Computed values

At the DD-r2SCAN level, Ca on Al's site next to Ge on Al's site in wurtzite AlN in P63mc (in its lowest form at each charge) (remark: not checked against measurements) shows a relaxation volume (charge 0) of 12.6 Å³, a slope of the formation energy with tensile biaxial strain in the (001) plane (charge 0) of -300 meV/%, a slope of the formation energy with tensile strain under uniaxial stress along [100] (charge 0, minimum over orientations) of -118 meV/% and a slope of the formation energy with tensile strain under uniaxial stress along [100] (charge 0, maximum over orientations) of -101 meV/%. At the RPBE level, Cr at the coincidence interface of Cu(111) with bcc Ta(110) (one solute atom per 0.78 nm², matched at 14:10 surface cells, rotated by 10.2°, Ta strained by 3.1% and -2.7%) (remark: not checked against measurements; an idealized interface, with no sites tried inside the Ta) shows a segregation energy from a substitutional site in bulk Cu (negative if bound) (most stable site) of -0.26 eV. According to PBE0-D3(BJ) on r2SCAN+rVV10 geometries, one Kr atom in MgSiO<sub>3</sub> glass (remark: not checked against measurements; a learned potential made the glass; in some cells counted from a lower form of the glass) has a solution energy at the lowest site (from the free gas, negative if bound, median over 5 cells) of 0.61 eV. According to r2SCAN+rVV10, a bilayer of H-MoSTe (S-Mo-Te from the bottom) on H-MoSTe (Te-Mo-S from the bottom) sliding from AbA BcB to AbA CaC stacking (bottom-up stacking notation, uppercase anions) (remark: not checked against measurements) has a sliding barrier per area of 1.837 meV/Å², a peak interlayer shear stress of 478 MPa, a 2D elastic constant C11 of one layer of 114.6 N/m and a 2D elastic constant C12 of one layer of 24.9 N/m. According to r2SCAN meta-GGA, a Ga atom (bonded to 4 O; 2.98 Å from the defect) at interstitial H (charge -1; as H on metal; nearest metals Zn at 1.7 Å, Zn at 1.8 Å, In at 3.0 Å, Ga at 3.0 Å and In at 3.2 Å) in non-crystalline In–Ga–Zn oxide with [In]:[Ga]:[Zn] = 2:1:2 (remark: such values missed their lab check; a learned potential made the glass; usually not the lowest form at this charge) has a quadrupole coupling C_Q of ⁷¹Ga of 14.7 MHz and a field-gradient asymmetry η of 0.82. According to G0W0@r2SCAN + r2SCAN relaxation energies, an arsenic atom occupying a fluorine lattice site in trigonal YOF (remark: an unsure finite-size correction; the host's gap may be too narrow; not converged with the cell's size; not checked against measurements) has a transition level above valence band (+6/+4) of 1.77 eV. At the r2SCAN meta-GGA level, an O atom (neighbours Ga at 1.86 Å (which has 4 O), Ga at 1.92 Å (3 O), Ga at 1.92 Å (5 O); 3.08 Å from the defect) at an O vacancy holding one H (charge -1; as H on metal; the missing O was bonded to 3 Ga; nearest metals Ga at 1.5 Å, Ga at 1.8 Å, Ga at 2.2 Å, Ga at 3.3 Å and Ga at 3.4 Å) in Ga<sub>2</sub>O<sub>3</sub> in the amorphous phase (remark: such values missed their lab check; a learned potential made the glass; metals trap two of the electrons) shows a quadrupole coupling C_Q of ¹⁷O of 5.08 MHz and a field-gradient asymmetry η of 0.48. At the binary-encounter-Bethe (BEB) theory on G0W0 levels//ωB97X-D3(BJ) level, gaseous SbCl4 (name: antimony tetrachloride) (remark: not checked against measurements) shows an electron energy at the peak of the ionization cross section of 66 eV. At the PW6B95-D3(BJ)//ωB97X-D3(BJ) level, the gas-phase protolysis TiH3F + H2 → TiH4 + HF (remark: the same calculation in ωB97M-V missed its lab check on transition metals' reaction enthalpies) shows a reaction enthalpy at 298 K of 235.6 kJ/mol. According to binary-encounter-Bethe (BEB) theory on G0W0 levels//ωB97X-D3(BJ), gaseous CdMe (name: methylcadmium) (remark: not checked against measurements) has an electron energy at the peak of the ionization cross section of 70 eV. According to G0W0@ωB97X-D3(BJ)//ωB97X-D3(BJ), gaseous BHCl2 (name: dichloroborane) has a binding energy of occupied level 1 (counted from the highest, with levels of like energy grouped) of 12.1 eV, a binding energy of occupied level 2 (counted from the highest, with levels of like energy grouped) of 12.4 eV, a binding energy of occupied level 3 (counted from the highest, with levels of like energy grouped) of 13.7 eV, a binding energy of occupied level 4 (counted from the highest, with levels of like energy grouped) of 15.1 eV, a binding energy of occupied level 5 (counted from the highest, with levels of like energy grouped) of 15.4 eV and a binding energy of occupied level 6 (counted from the highest, with levels of like energy grouped) of 18.0 eV. According to r2SCAN+rVV10, a short-circuited W(110)/Hf<sub>0.5</sub>Zr<sub>0.5</sub>O<sub>2</sub>(001)/W(110) capacitor with a polar Pca2_1 film (8 cation planes thick, ordered alloy, bcc W strained to fit the film, abrupt single-domain model, polarization counted from cubic fluorite, with Sr in place of all the outermost cations and 1 O removed for each outermost cation at its top interface) (remark: not checked against measurements) has a difference between the polarities in the two interfaces' mean electron barrier (polarized up minus down) of 0.67 eV and a voltage on the top electrode that makes both polarities equally stable (to first order) of 0.12 V. At the ωB97M-V//ωB97X-D3(BJ) level, the gas-phase reaction Hf(CH3)2Cp2 + SiCl(OSiH3)3 → Hf(CH3)2CpCl + Si(OSiH3)3(cyclo[CHCHCHCHCH]) (second reactant: a molecular model of a chloride; surface modeled: silica) shows a Eckart tunneling factor at the highest transition state (100 °C) of 1, a Eckart tunneling factor at the highest transition state (200 °C) of 1, a Eckart tunneling factor at the highest transition state (300 °C) of 1 and a Eckart tunneling factor at the highest transition state (400 °C) of 1. According to ωB97X-D3(BJ), the pre-reactive complex for the protonolysis reaction Ta(CH<sub>3</sub>)<sub>3</sub>Cl<sub>2</sub> + N<sub>2</sub>H<sub>4</sub> → Ta(NH<sub>2</sub>NH)(CH<sub>3</sub>)<sub>2</sub>Cl<sub>2</sub> + CH<sub>4</sub> in the gas phase (singlet state) has a H-C distance (bond that the reaction forms) of 3.33 Å and a H-C Mayer bond order (bond that the reaction forms) of 0.00. According to HISS, a V_S carrying 2 extra H atoms near the amorphous HfO<sub>2</sub>/single-layer WS<sub>2</sub> interface (1.5 Å from interface 1 in monolayer WS<sub>2</sub>) (remark: one site in one model; shallow levels aren't counted; the passivant doesn't stay bonded at the defect; its depth differs with its charge) has a stable charge with the Fermi level at the VBM of monolayer WS2 of 2 e and a stable charge with the Fermi level at the CBM of monolayer WS2 of 0.00 e. At the r2SCAN+rVV10 level, a surface N atom (bonded to 3 Ti, and to W of the adsorbate; 0.3 Å above the adsorbate-free surface's top heavy atom) beside the adsorbed product of the step N-H* + WF6 → N-WF5* + HF on TiN(111), with a full layer of NH in the places of the next N (coverage 1.08 per nm²) (remark: an idealized termination; the product may have lower forms) shows a bond length N-Ti of 2.20 Å and a bond length N-W (to the adsorbate) of 1.87 Å.